DFT results

ordered Ga0.125Al0.875N (space group Cm, No. 8), W interstitial, alloy with ordered site occupancies by HSE06 hybrid DFT → distance from the W atom to its nearest neighbour, N (charge +5) 1.83 Å, distance from the W atom to its nearest neighbour, N (charge +4) 1.98 Å, distance from the W atom to its nearest neighbour, N (charge +3) 2.10 Å, distance from the W atom to its nearest neighbour, N (charge +2) 2.08 Å, distance from the W atom to its nearest neighbour, N (charge +1) 2.21 Å, distance from the W atom to its nearest neighbour, N (charge 0) 2.21 Å
ordered Sc0.125Al0.875N (space group Cm, No. 8), substitutional W impurity at the Sc site, alloy with ordered site occupancies by HSE06 hybrid DFT → distance from the W atom to its nearest neighbour, N (charge +3) 1.86 Å, displacement of the W atom from the lattice site (charge +3) 0.02 Å, distance from the W atom to its nearest neighbour, N (charge +2) 1.90 Å, displacement of the W atom from the lattice site (charge +2) 0.05 Å, distance from the W atom to its nearest neighbour, N (charge +1) 1.96 Å, displacement of the W atom from the lattice site (charge +1) 0.14 Å
indium nitride, W interstitial by HSE06 hybrid DFT (remark: the guest may have taken a host atom's site; this charge state isn't settled) → distance from the W atom to its nearest neighbour, N (charge +6) 1.86 Å, distance from the W atom to its nearest neighbour, N (charge +5) 1.86 Å
aluminum nitride, W interstitial by HSE06 hybrid DFT → distance from the W atom to its nearest neighbour, N (charge +3) 2.06 Å, distance from the W atom to its nearest neighbour, N (charge +2) 2.07 Å, distance from the W atom to its nearest neighbour, N (charge +1) 2.18 Å, distance from the W atom to its nearest neighbour, N (charge 0) 2.20 Å